* L10 NiPt (space group P4/mmm): r²SCAN theoretical density 16.06 g/cm^3, energy above the lowest-energy combination of other phases -14 meV per atom, cohesive energy per atom 5.30 eV atom⁻¹, N(EF) 1.01 per eV per atom
* Be3CuMnZr (space group R3m): r²SCAN theoretical density 5.58 g/cm^3, cohesive energy per atom 4.21 eV atom⁻¹, N(EF) 0.569 per eV per atom
* Ti2ZnB2 (space group Pmmm): r²SCAN theoretical density 5.42 g/cm^3, energy above the lowest-energy combination of other phases 20 meV per atom, cohesive energy per atom 5.41 eV atom⁻¹, N(EF) 0.21 per eV per atom
* BaLi2Na2Te3 (space group P4mm): r²SCAN theoretical density 4.05 g/cm^3, energy above the lowest-energy combination of other phases 85 meV per atom, cohesive energy per atom 3.10 eV atom⁻¹
* ScAuF8 (space group C2/m): r²SCAN+rVV10 theoretical density 3.91 g/cm^3, energy above the lowest-energy combination of other phases 9 meV per atom, cohesive energy per atom 3.80 eV atom⁻¹
* CaBaSi (space group Pnma): GGA-PBE theoretical density 3.44 g/cm^3, energy above the lowest-energy combination of other phases -32 meV per atom, cohesive energy per atom 3.22 eV atom⁻¹
* HfAcLuBaO6 (space group R3): r²SCAN theoretical density 9.02 g/cm^3, energy above the lowest-energy combination of other phases 17 meV per atom, cohesive energy per atom 7.02 eV atom⁻¹
* Li2Si (space group R-3m): GGA-PBE theoretical density 1.39 g/cm^3, energy above the lowest-energy combination of other phases 39 meV per atom, cohesive energy per atom 2.81 eV atom⁻¹, N(EF) 0.18 per eV per atom [expt.: Li2Si (C2/m): density = 1.364 g/cm³]
* α-MoCs2O4 (space group Pnma): r²SCAN+U theoretical density 4.35 g/cm^3, energy above the lowest-energy combination of other phases -161 meV per atom [expt.: density = 4.38 g/cm³ (orthorhombic, 298 K)]
* Mn2TiTcO6 (space group R3): r²SCAN+U theoretical density 5.26 g/cm^3, energy above the lowest-energy combination of other phases -1 meV per atom
* antiperovskite GaNi3C: r²SCAN theoretical density 8.15 g/cm^3, energy above the lowest-energy combination of other phases 158 meV per atom, cohesive energy per atom 4.95 eV atom⁻¹, N(EF) 0.42 per eV per atom
* Tl2S (space group P-3m1): vdW-DF-cx theoretical density 8.24 g/cm^3, energy above the lowest-energy combination of other phases 15 meV per atom, N(EF) 0.08 per eV per atom [expt.: Tl2S (carlinite, R-3): density = 8.1 g/cm³]